Simulation summary

Compound & Space group & System & Method & Remark & Result \\
\hline
CH$_{3}$CH(CH$_{3}$)NCHCNCH(CH$_{3}$)CH$_{3}$(ads) → CH$_{3}$CH(CH$_{3}$)NCHCNC(CH$_{3}$)CH$_{3}$(ads) + H(ads) on Si-terminated NiSi$_{2}$(111) & - & - & harmonic transition-state theory on RPBE//rev-vdW-DF2 & - & 200 °C forward rate constant, log10(k/s⁻¹) 6.5; 300 °C forward rate constant, log10(k/s⁻¹) 7.6; 400 °C forward rate constant, log10(k/s⁻¹) 8.4; log10 of the reverse rate constant in s⁻¹ at 300 °C, per site at unit coverages 10.7 \\
amorphous Si3N4 & - & one H2 molecule, at one cell's lowest site, centred 2.47 Å from the nearest atom of the undisturbed glass, closest contact H to Si 2.44 Å, at rest & r²SCAN+rVV10 & a learned potential made the glass; for the intact gas, which may also react with the glass & highest harmonic eigenfrequency of the guest with the glass immobilised 4280 cm^-1; harmonic wavenumber ν̃ of the 2nd highest guest mode in a rigid glass matrix 590 cm^-1; 3rd highest harmonic normal-mode frequency of the gas species with the glass network fixed 540 cm^-1; 4th highest harmonic normal-mode frequency of the gas species with the glass network fixed 520 cm^-1; 5th highest harmonic normal-mode frequency of the gas species with the glass network fixed 240 cm^-1; 6th highest harmonic normal-mode frequency of the gas species with the glass network fixed 180 cm^-1 \\
amorphous silicon oxycarbide with 9% C and no H (modelled as Si42C10O64) & - & reaction Si-C + HF → Si-F + H-C of one molecule with one Si-C bond, at one 1.89 Å bond picked as typical, with the attacked Si bonded to 2 O and 2 C, and the leaving C to 4 Si at angles of 82°, 112° and 120° to the bond, in the product & r²SCAN+rVV10 & the glass is a bond-switching model & d(Si–C) between the attacked and leaving atoms 2.93 Å; Si(attacked)–F(molecule) distance 1.62 Å; interatomic distance between the reacting molecule's F and the migrating H 2.10 Å; distance d(C–H) between the leaving and transferred atoms 1.10 Å \\
gas-phase dissociative ionization e⁻ + GaCl(NEtMe) → Ga(NEtMe) + Cl⁺ + 2 e⁻ & - & - & ωB97M-V//ωB97X-D3(BJ) & not checked against measurements & thermodynamic threshold (T = 0 K) 15.42 eV \\
HfSiO$_{4}$ & I4$_{1}$/amd & antimony at the hafnium position & HSE06 hybrid DFT & a further charge may be stable; this method missed its lab check & most positive stable charge 1 e; q$_{min}$ (lowest stable charge state) -1 e \\
an adatom of In on free-standing monolayer InSe & - & - & rev-vdW-DF2 & depends on the cell's size; not checked against measurements & binding energy of the free neutral atom to the sheet (positive if bound) 1.73 eV \\
Mg-Sn co-doped wurtzite AlN with 12.5% Mg and 12.5% Sn on the cation sites & - & stress-free, one quasi-random Al36Mg6Sn6N48 cell & r²SCAN+rVV10 & - & average AIM (Bader) charge of Al 2.50 e; average AIM (Bader) charge of Sn 2.02 e; average AIM (Bader) charge of Mg 1.69 e; average AIM (Bader) charge of N -2.34 e \\
fluorine incorporated in place of oxygen in an amorphous In-Ga-O network (In-to-Ga ratio of 1 to 2) & - & at an O site originally bonded to Ga at 1.84 Å, In at 2.11 Å, In at 2.19 Å & HSE06 (relaxed in HSE06) & a learned potential made the glass; not checked against measurements; one site in one model & ΔE$_{rxn}$ of O vacancy filling (½F$_{2}$ reference, charge 0 → +1, E$_{F}$ = E$_{C}$, negative when favored) -3.81 eV; ΔE$_{rxn}$ of O vacancy filling (½F$_{2}$ reference, charge +2 → +1, E$_{F}$ = E$_{C}$, negative when favored) -5.33 eV \\
polar orthorhombic (Pca21) ZrO$_{2}$ with Sr on 3.12% of the cation sites and compensating vacancies on 1.56% of the O sites & - & (001) film at +2% biaxial strain, one quasi-random Zr31SrO63 cell & DFT-LDA & not checked against measurements & lattice parameter a 5.327 Å; lattice constant b 5.122 Å; c-axis length 4.987 Å \\
monoclinic ZrO$_{2}$ & P2$_{1}$/c & hydrogen interstitial adjacent to fluorine at the oxygen position, in its lowest form at each charge & r2SCAN meta-GGA & not checked against measurements & minimum principal component of the elastic dipole tensor for q = 0 (positive = expansive) -2.1 eV; intermediate principal elastic dipole component, charge 0 (sign convention: positive = expansive) 1.5 eV; largest principal value of the elastic dipole tensor in charge state 0 (positive for lattice expansion) 5.6 eV \\
elementary step CCC* → C2* + C* on RuAl(100) with Al termination & - & - & harmonic transition-state theory on RPBE//rev-vdW-DF2 & - & 200 °C forward rate constant, log10(k/s⁻¹) -2.2; 300 °C forward rate constant, log10(k/s⁻¹) 0.4; 400 °C forward rate constant, log10(k/s⁻¹) 2.3; log10 of the reverse rate constant in s⁻¹ at 300 °C, per site at unit coverages 0.8 \\
a-In–Ga–Zn–O with cation ratio In:Ga:Zn = 2:1:1 & - & Zn atom (bonded to 3 O; to 4 O without the defect; 2.49 Å from the defect) at an O vacancy holding one H (charge +1; as H on metal; the missing O was bonded to 2 In and 2 Zn; nearest metals Zn at 2.0 Å, In at 2.2 Å, In at 2.2 Å, Zn at 2.5 Å and Zn at 3.5 Å) & r2SCAN meta-GGA & not checked against measurements; a learned potential made the glass; without the cell's charged background, about 0.2 eV higher per unit of positive charge; with the core hole its sign may differ & initial-state Zn 1s binding energy relative to the average for zinc in the defect-free film 1.19 eV; initial-state chemical shift of the Zn 1s XPS binding energy from the same atom's defect-free value 1.00 eV \\
reaction Ti(CH3CH(CH2)CH3)I3* → Ti(CH3C(CH2)CH3)I3* + H* on Al-terminated γ-TiAl(110) & - & - & harmonic transition-state theory on r²SCAN+rVV10//rev-vdW-DF2 & the same calculation in rev-vdW-DF2 missed its lab check on barriers; the slab's lower magnetic state isn't used; further bonds break past the saddle & 200 °C forward rate constant, log10(k/s⁻¹) 2.7; 300 °C forward rate constant, log10(k/s⁻¹) 4.5; 400 °C forward rate constant, log10(k/s⁻¹) 5.9; log10 of the reverse rate constant in s⁻¹ at 300 °C, per site at unit coverages 5.3 \\
amorphous Ga-Zn oxide (Ga:Zn = 1:5) & - & O atom (bonded to 2 Ga and 1 Zn; 3.82 Å from the defect) at an O vacancy (charge 0; the missing O was bonded to 4 Zn; nearest metals Zn at 1.5 Å, Zn at 1.6 Å, Zn at 2.3 Å, Zn at 2.4 Å and Zn at 3.6 Å) & HSE06 on r²SCAN geometries & such values missed their lab check; a learned potential made the glass & oxygen-17 quadrupolar coupling C_Q 5.46 MHz \\
antipolar Pbca phase of ZrO$_{2}$ with 6.25% Si substitution on the cation sublattice & - & clamped to the polar phase's (111) plane at -3% biaxial strain, in its own lowest orientation, one quasi-random Zr30Si2O64 cell & r²SCAN+rVV10 & - & volume per cation site 32.50 Å³; average biaxial film stress σ$_{f}$ (compressive negative) -8.7 GPa \\
O vacancy with extra NH, near the a-SiO$_{2}$/a-InGaZnO$_{4}$ interface & - & 1.3 Å into the amorphous InGaZnO4 from interface 1 & HSE06 hybrid DFT & one site in one model; a lower structure may be missing; not checked against measurements & reaction energy for passivation with N$_{2}$ and H$_{2}$ molecules as sources and sinks of atoms (negative if exothermic), E$_{F}$ at mid-gap of amorphous InGaZnO$_{4}$ 1.50 eV; reaction energy of defect + NH$_{3}$ → passivated defect + H$_{2}$ (negative if exothermic), Fermi level at mid-gap of amorphous InGaZnO$_{4}$ 2.61 eV \\
NaCl-type Al$_{0.83}$Sc$_{0.17}$N with La substituting 4.17% of the cations & - & stress-free, one quasi-random Al38Sc8La2N48 cell & HSE06 on r²SCAN+rVV10 geometries & the same calculation in r2SCAN+rVV10 missed its lab check & ΔE relative to wurtzite 332.9 meV per formula unit \\
polar-oriented Al$_{0.25}$Ga$_{0.75}$N with SiO$_{2}$ overlayers & - & Si atom (bonded to 4 O at 1.59 to 1.67 Å; 2.3 Å into the amorphous SiO2 from the interface at the N face (000-1) of Al0.25Ga0.75N) in a stack & HSE06 ΔSCF & atoms' shifts narrowly missed their lab check; one small model of the interface; the frozen core made Si's shifts 12% too large in test molecules & core-level shift (CLS) of Si 2p from its mean binding energy at interior sites of the amorphous SiO$_{2}$ -0.91 eV \\
elementary step CCHCHCHCHC* → CHCHCHC* + CHC* on the Ru/Si-terminated (110) surface of RuSi in the CsCl structure type & - & - & rev-vdW-DF2 & - & C···C distance in the TS, breaking bond 2.25 Å; imaginary frequency of the transition state (magnitude, rigid slab) 289 cm^-1; net Bader charge of the adsorbate at the transition state -2.70 e; zero-point energy correction to the forward activation energy -0.10 eV \\
neutral Co atom interacting with a neutral Rb atom in vacuum & - & lowest electronic state found, the interaction energy over the bare nuclei's repulsion & scalar-relativistic r²SCAN & not checked against measurements; r2SCAN's free Co atom has a configuration that isn't the lowest in CCSD(T) & screening function at an interatomic distance of 0.9 Å 0.0109; screening function at an interatomic distance of 1 Å 0.00726; screening function at an interatomic distance of 1.1 Å 0.00493; screening function at an interatomic distance of 1.2 Å 0.00336; screening function at an interatomic distance of 1.3 Å 0.00228; screening function at an interatomic distance of 1.4 Å 0.00153 \\
chlorine incorporated in place of oxygen in an amorphous In-Ga-O network (In-to-Ga ratio of 1 to 5) & - & at an O site originally bonded to Ga at 1.83 Å, Ga at 1.95 Å, Ga at 1.95 Å, Fermi level at the conduction band minimum, against ½Cl2 and ½O2 & HSE06 (relaxed in HSE06) & a learned potential made the glass; not checked against measurements; one site in one model & defect formation energy, q = +1 2.20 eV; defect formation energy, q = -1 3.13 eV \\
SrHfO$_{3}$ in its perovskite form & - & (001) film at -2% biaxial strain, space group P21/m & r²SCAN+rVV10 & not checked against measurements & strain-induced energy change ΔE from the zero-stress state 56.5 meV per formula unit; average in-plane stress (tensile positive) -6.6 GPa \\
porous organosilicate glass (SiCOH) with two methyl groups to three Si (modelled as Si27C18O45H54) & - & reaction Si-CH3 + HCl → Si-Cl + CH4 of one molecule with one Si-CH3 bond, at one 1.84 Å bond picked for a low transition state, with the attacked Si bonded to O at 1.61, O at 1.63, O at 1.63 and C at 1.84 Å, and the leaving C to 3 H and 1 Si at angles of 111°, 111° and 112° to the bond, before the molecule comes & r²SCAN+rVV10 & the glass is a bond-switching model & QTAIM charge of the attacked Si center 3.16 e; net Bader charge on the departing C -0.78 e \\
4H-SiC & - & cadmium at the silicon position, on the hexagonal site of Si, net spin 2 μB at charge 0 and 1 μB at charge -1 & r2SCAN meta-GGA & such values missed their lab check & E$_{rel}$ (q = 0, from the q = -1 geometry) 0.23 eV; HR factor, q = 0, starting at the q = -1 geometry 3.9; effective phonon energy ħΩ in charge state 0, along the 0/-1 configuration coordinate 46 meV; E$_{rel}$ (q = -1, from the q = 0 geometry) 0.24 eV; HR factor, q = -1, starting at the q = 0 geometry 3.6; effective phonon energy ħΩ in charge state -1, along the 0/-1 configuration coordinate 52 meV \\
a-InGaZnO$_{4}$ (low density, 5.53 g/cc) & - & O atom (neighbours Ga at 1.89 Å (which has 5 O), In at 2.08 Å (6 O), In at 2.20 Å (6 O)), defect-free, quenched sample 1, 1 eV broadening, energy scale calibrated to ZnO's measured peak & LAK with a full core hole on r²SCAN geometries & such values missed their lab check; a learned potential made the glass & photon energy of the 5th of 5 absorption maxima at the oxygen K edge 544.0 eV \\
4-layer stack of WSi2N4 in AbBcBbA BcCaCcB CaAbAaC AbBcBbA stacking & - & sites lettered from the bottom, anions in capitals & HSE06 on r²SCAN+rVV10 geometries & not checked against measurements & E$_{v}$(Γ) vs. top-surface vacuum level -5.161 eV; wavefunction weight on layer 1 from the bottom at the valence band edge E$_{v}$ 90 %; wavefunction weight on layer 2 from the bottom at the valence band edge E$_{v}$ 9 %; wavefunction weight on layer 3 from the bottom at the valence band edge E$_{v}$ 0.00 %; wavefunction weight on layer 4 from the bottom at the valence band edge E$_{v}$ 0.00 %; K-point conduction-band minimum (CBM) measured from the upper-surface vacuum level -2.824 eV \\
adsorbed MoO$_{2}$Cl on Mo(110) & - & - & RPBE//rev-vdW-DF2 & the same calculation in rev-vdW-DF2 missed its lab check on binding energies; some starts fell apart, so it may be short-lived & adsorption Gibbs free energy ΔG$_{ads}$(T, p) at T = 200 °C and p = 10 Pa, harmonic approximation -2.30 eV; adsorption Gibbs free energy ΔG$_{ads}$(T, p) at T = 300 °C and p = 10 Pa, harmonic approximation -2.00 eV; adsorption Gibbs free energy ΔG$_{ads}$(T, p) at T = 400 °C and p = 10 Pa, harmonic approximation -1.70 eV \\
added Cd atom in a-InGaZnO$_{4}$ & - & charge +2, mean over cells & DD-PBE0 on r²SCAN geometries & not checked against measurements; a learned potential made the glass; a lower path may be missing & overall barrier to travel 10 Å from the most stable position 2.93 eV \\
wurtzite Al0.67Sc0.33N with Y on 16.7% of the cation sites & - & (0001) film at +2% biaxial strain, one quasi-random Al24Sc16Y8N48 cell, single domain & r²SCAN+rVV10 & - & clamped-ion e33 -0.30 C/m²; internal-strain term of e33 3.85 C/m²; C33 at fixed internal atomic coordinates 314 GPa \\
(11$\bar{2}$0) 180° domain wall in wurtzite AlN & - & the armchair inversion boundary, at -2% biaxial strain across the polar axis & HSE06 on r²SCAN+rVV10 geometries & not checked against measurements & DW energy 319 mJ/m²; domain-wall sideways-motion barrier per unit area (entire wall advancing one step) 369.9 mJ/m² \\
Cu$_{2}$O(100) with 5.6 bridging OH/nm² (model of native copper oxide) & - & HfCl4 adsorbed on a full inhibitor layer of butanethiol (bound by BuSH + OH* → C4H9S* + H2O; 5.6 per nm²), less one molecule per cell,, 1.43 nm² cell & transition-state theory on HSE06-D3(BJ)//r²SCAN+rVV10 & not checked against measurements; with estimated vibrations & log10 of the molecular desorption rate constant in s⁻¹ at 150 °C 12.0; log10 of the molecular desorption rate constant in s⁻¹ at 250 °C 12.9 \\
gaseous InEt3 & - & - & PBE0-D3(BJ) & - & In-C internuclear separation (center-ligand) 2.179 Å; intrinsic atomic orbital (IAO) charge of the central In atom 0.94 e; net atomic charge of the central indium atom by Bader partitioning 1.20 e \\